* monoclinic zirconium oxide (space group #14), Pt on the Zr site, charge -1, spin 1/2, about C1 symmetry, nucleus: Zr with 7 O at 1.99 to 2.32 Å, 3.97 Å from the atom with the most spin: HSE06 (remark: this charge is never the stable one) atomic spin population (Voronoi partitioning) 0.014 electrons, l = 0 projected spin population in the atom's PAW sphere 0.002 electrons, d-orbital spin population in the atom's PAW sphere 0.012 electrons
* pristine amorphous Al2O3 surface, ligand transfer O* + TiF4 → O-TiF3* + F*, which hands F to a top Al atom (originally bonded to 3 O), 1.11 nm² cell: transition-state theory on HSE06-D3(BJ)//r2SCAN+rVV10 (remark: not checked against measurements; a higher saddle may lie on the way; one patch of a glass that a learned potential made) log10(k/s⁻¹) from the adsorbed state at 150 °C 6.0, log10(k/s⁻¹) from the adsorbed state at 250 °C 7.2, log10(k/s⁻¹) from the adsorbed state at 350 °C 8.1
* clean Si(111)-2x2, adatom model, reaction GeH3SiH3(g) → GeH3* + SiH3* (dissociative adsorption; GeH3 goes to the Si adatom and SiH3 to the Si rest atom) at an adatom and the nearest rest atom (bare Si and bare Si), 1.54 nm² cell: rev-vdW-DF2//r2SCAN+rVV10 (remark: not checked against measurements) adsorption energy of the reactant before it reacts (negative values mean binding) -0.40 eV, E(product) − E(separated reactants) -1.98 eV
* oxidation of the Ge–Si bond in SiGe (modeled by the cluster GeH(OH)2-SiH3) by H2O2 combined with HCl in aqueous solution, 3 further explicit waters, etchant at 1 mol/L, its parts already together, multistep oxidation: ωB97M-V/C-PCM//B3LYP-D4 (remark: this method missed its lab check) ΔG of the reactant complex vs. separated reactants (25 °C) 12.9 kJ/mol, ΔG(IM1) vs. separated reactants (bond intact, 25 °C) 40.7 kJ/mol, G_IM2 − ΣG(isolated reactants) at 25 °C (bond-cleaved intermediate with the vacated site unoccupied) 18.8 kJ/mol, G_rel of the 3rd TS (3 H transfers, T = 25 °C, separated reactants as reference) 37.0 kJ/mol, Gibbs energy of the third intermediate relative to the separated reactants, with the bond broken and nothing in its place, 25 °C -22.7 kJ/mol, Gibbs energy of the fourth transition state relative to the separated reactants (Ge-O forms, O-O breaks and 2 H transfers, 25 °C) 33.2 kJ/mol